Calculated properties

Within PET-OMAD-S (machine-learned potential), ordered Ti4InN2Se0.5S0.5 [Imm2, #44] is found to have a formation energy of -1.4 eV per atom.
Within HISS, a (0001) thin film of Ni2Fe7 (thickness ≈ 7 Å, indexed as {111} in the underlying cubic cell) is found to have a density of states within about 0.2 eV of the Fermi level of 0.220 states/eV per atom, a spin polarisation near the Fermi level of 8.30 % and a largest spin moment on one atom of 3.309 μB.
Within OFR2, Sc6O5 [C2/m] is found to have a calculated band gap of 0.0 eV.
Within HSE06+D3, a 2D form of InGeTe3 [R-3, #148] (number of layers: 1) is found to have an electron affinity of 4.1 eV.
Neutral V_K (10-fold site) in MnK3H5 [I4/mcm, #140] (simulation box of 36 atoms) was studied in LDA (remark: not the ground state), where its net spin moment of the cell equals 19 μB and its largest spin moment on one atom equals 4.611 μB.
A 2D form of Pt2ZrS6 [C2/m, #12] (number of layers: 1) was studied in r2SCAN+D3(BJ), where its ionization energy equals 6.4 eV.
Neutral As_Ag in Ag2CaLi2As2 [R-3m, #166] (28-atom simulation cell, with respect to the elemental phases) was studied in SevenNet-l3i5 (machine-learned potential), where its formation energy equals 0.8 eV.
Within HSE06+D3(BJ), a 2D form of RhTeCl [C2/m, #12] (number of layers: 1) is found to have an ionization energy of 6.4 eV.
Within MGGAC, NaO2(001) surface [Pa-3, #205] (t_film = 10.9 Å) is found to have an ionization energy of 4.5 eV.
Within MACE-MPA-0 (machine-learned potential), Ge substituting for In (site 4 of 6) in In6AlSb7 [Cm] (1 in 18) is found to have a substitution energy of 0.8 eV.
Within r2SCAN, neutral N_i in Hf2N [Pnnm, #58] (simulation box of 24 atoms) is found to have a density of states within about 0.4 eV of the Fermi level of 0.385 states/eV per atom.
Within GAM, NaBC [P-6m2, #187] is found to have a bulk modulus of 135 GPa.
MoYRa2O6(110) surface [Fm-3m, #225] (t_film = 11.9 Å) was studied in HISS (remark: doubtful: it includes the strain energy of another functional's geometry), where its surface energy equals 1.1 J/m².
Within r2SCAN, ReAgKBr6 [P312, #149] (remark: doubtful) is found to have a hole mass (harmonic mean over directions) of 2.224 m_e.
Within HSE06, Zn3Se2Te(010) surface [Cc, #9] (t_film = 6.1 Å) is found to have a mean distance to the nearest neighbour of 2.448 Å, a distance between the film's outermost nuclei of 4.685 Å and a shortest distance between two atoms of 2.397 Å.
In substituting for Sn in K2TaSnO6 [Fm-3m] (1 in 4) was studied in HSE06, where its substitution energy equals 3.1 eV.
CuMoTiHf [P4mm, #99] was studied in r2SCAN, where its lattice constant a equals 3.252 Å and its lattice constant c equals 6.171 Å.
Within r2SCAN, a neutral O interstitial in CuAl5 [P-3m1] (24-atom cell) is found to have a density of states within about 0.4 eV of the Fermi level of 0.320 states/eV per atom.
Within HSE06, PtTiO4(110) surface [I4_1md, #109] (t_film = 13.8 Å) is found to have a calculated band gap of 1.9 eV.
Within LDA, Cu_Cd in ordered Cd0.25Zn0.75Se [Cm, #8] (1 of 4 replaced) (remark: doubtful: the moment doesn't fit the electron count, so bands are partly filled on this k-mesh) is found to have a net spin moment of the cell of 0.541 μB and a largest spin moment on one atom of 0.157 μB.
Within PET-MAD-S 1.6 (machine-learned potential), neutral V_Y (next to 3 Ge and 3 Se) in ordered Y3GeSe1.5S0.5 [P-1, #2] (36-atom simulation cell, with respect to the elemental phases) is found to have a formation energy of 3.8 eV.
Within HSE12s, ordered Cs0.2Rb0.8Br(100) surface [Immm, #71] (t_film = 9.8 Å) is found to have an ionization energy of 6.3 eV.
AgSr2O2Br(11-20) surface [R-3m, #166] (t_film = 4.0 Å) was studied in r2SCAN+D3(BJ), where its surface energy equals 0.7 J/m².
Within BEEF-vdW, Pt_Cu (site 1 of 3) in AlCu3Ca4 [Pmm2, #25] (1 of 12 replaced) is found to have a density of states within about 0.4 eV of the Fermi level of 0.651 states/eV per atom.
Within HSE06, PdRhHf4(100) surface [Cmmm, #65] (t_film = 4.6 Å) (remark: doubtful: it includes the strain energy of another functional's geometry) is found to have a surface energy of 1.9 J/m².
In3Ti [I4/mmm, #139] was studied in r2SCAN, where its volume equals 21 Å³ per atom.
Within r2SCAN, ordered GeHf0.5Ti0.5O3(11-20) surface [R3m, #160] (t_film = 8.4 Å) is found to have a calculated smallest direct gap of 1.736 eV.
Ga3Ti5(101) surface [I4/mcm, #140] (t_film = 11.1 Å) was studied in PBEsol, where its density of states within about 0.2 eV of the Fermi level equals 1.177 states/eV per atom, its spin polarisation near the Fermi level equals -7.80 % and its largest spin moment on one atom equals 0.596 μB.
Within HSE06, RhMg2Sr [Cmcm, #63] is found to have a density of states within about 0.2 eV of the Fermi level of 0.413 states/eV per atom.
Within r2SCAN, neutral V_Zr (3-fold site) in Zr3C2S [P6_3/mmc, #194] (simulation box of 48 atoms) is found to have a density of states within about 0.4 eV of the Fermi level of 0.199 states/eV per atom.
Within PBEsol, Si_Ge in Cu2Sb-type AlMnGe [P4/nmm, #129] (1 of 8 replaced) is found to have a substitution energy of -0.3 eV.
ordered In0.125Ga0.625Al0.25As [C2, #5] was studied in PET-OMat-S (machine-learned potential), where its bulk modulus equals 59 GPa.